Calculated properties

When the (100) facet of orthorhombic Si3GeSn2 (space group Imm2) (slab thickness 6.2 Å, H-passivated) is calculated with LDA, the E_vac − E_VBM is 4.7 eV.
We ran r2SCAN+D4 on the (010) surface of Hg2Zn3S4Se (space group Imm2) (7.9 Å film) and found that its E_vac − E_VBM is 5.5 eV.
We ran WC on the (100) facet of orthorhombic ordered In0.2Ga0.8As (space group Imm2) (6.2 Å thick) and found that its E_vac − E_VBM is 5.0 eV.
We ran LDA on the (100) facet of monoclinic YAl4N5 (space group C2/m) (13.0 Å thick) and found that its E_vac − E_VBM is 5.5 eV.